Computed values

near-interfacial germanium vacancy in a SiO2/Si0.5Ge0.5 heterostructure ((001) orientation, Si0.5Ge0.5 strained to match Si), at a depth of 9.0 Å in the Si0.5Ge0.5 from interface 2, with 2 Ge + 2 Si as nearest neighbors by hybrid DFT (HSE06) (remark: one site in one model; one charge is only metastable; a nearby site is lower; a lower state of another sort isn't counted; the defect moves or rebonds away from this site; not converged with the cell's size; this method missed its lab check) → E(-2/-3) − EV, with EV of Si0.5Ge0.5 1.06 eV, trap level (-2/-3) below EC of Si0.5Ge0.5 -0.32 eV, -2/-3 trap level above the valence band edge of amorphous SiO2 5.76 eV, EC − Et (-2/-3, a-SiO2) 1.71 eV